First-principles data

ordered Sn0.5Ge0.5As [I-42d] (on the lattice of ZnGeAs2) was studied in DFT-PBEsol, where its density of states within about 0.2 eV of the Fermi level equals 0.760 states/eV per atom. Hf2ZrZn3Al6 [C2/m] was studied in DFT-PBEsol, where its formation energy equals -0.4 eV/atom. Au3Li [P4/mmm] (on the lattice of Au3Zn) was studied in BEEF-vdW, where its lowest optical phonon at the zone centre (negative if imaginary) equals 52.26 cm⁻¹. Co2Pt8ZnCd [I4/mmm] (at 10 GPa) was studied in MACE-MPA-0 (machine-learned potential), where its lowest optical phonon at the zone centre (negative if imaginary) equals 62.43 cm⁻¹. AlCo3GaSr [P6_3/mmc] was studied in DFT (r2SCAN), where its magnetic moment equals 0.6 μB/atom. Rb2GeF4Br2 [I4/mmm] was studied in PET-MAD-S 1.6+D3(BJ) (machine-learned potential), where its bulk modulus equals 20 GPa. Y2Pt3CuAl2 [P3m1] was studied in N12-SX, where its calculated band gap equals 0.0 eV. Within MS-PBEl, C6Ge5Pb3 [Cm] is found to have a density of states within about 0.4 eV of the Fermi level of 0.241 states/eV per atom. Within hybrid DFT (HSE06), BrH2I3Tl2 [Fmm2] (remark: doubtful: it includes the strain energy of another functional's geometry) is found to have an energy of mixing from TlHBr2 and TlHI2 in the I4/mcm structure of -2.167 meV/atom. Within r2SCAN0, LaO4Y [Cm] is found to have a calculated smallest direct gap of 6.827 eV. CdIn4P4Se [R3m] was studied in DFT (r2SCAN), where its formation energy equals -0.4 eV/atom. Within rMGGAC, BrH4ILiNaO2 [Pm] is found to have an electron effective mass of 0.40 m_e. Experimentally, As2Cd (I4122) has a band gap of 1.0 eV (approximate value, crystalline). Within M06-SX, As2Cd [Pna2_1] is found to have a calculated band gap of 1.7 eV. Within LAK, ordered W0.5Mo0.5Ru [Pmmm] is found to have a formation energy of 0.1 eV/atom. CdKO4P [I-4] was studied in WC, where its volume equals 18 Å³/atom. Within optPBE-vdW, Mg2NiPd [Fm-3m] is found to have a volume of 15 Å³/atom.